When GaBr₂I [P6₃/mmc] (ε_biax = -1.5% in the (112̄0) plane, all other strains zero) is calculated with DFT (r2SCAN), the ΔE vs. the undeformed cell is 2.627 meV per atom and the average in-plane normal stress (+ tensile, − compressive) is -0.711 GPa.